{"compound": "ZnHgS2", "space_group": "Pna2_1", "system": "(0 1 0) surface plane, 4.0 Å thick film", "method": "HISS", "remark": "doubtful: it includes the strain energy of another functional's geometry", "surface energy [J/m2]": 0.26}
{"compound": "Sc3TeSe", "space_group": "P2_1/m", "system": "(0 1 0) surface plane, 7.8 Å thick film", "method": "SevenNet-0 (machine-learned potential)", "surface energy [J/m2]": 0.75}
{"compound": "GeSi4C2", "space_group": "Cm", "system": "neutral Si vacancy (site 1 of 8), 42-atom cell", "method": "DFT-r2SCAN", "density of states within about 0.4 eV of the Fermi level [states/eV per atom]": 0.153}
{"compound": "GaCu2Ni3", "space_group": "P-3m1", "system": "platinum at the copper position, 1 out of 12", "method": "DFT-PBEsol", "density of states within about 0.4 eV of the Fermi level [states/eV per atom]": 0.565}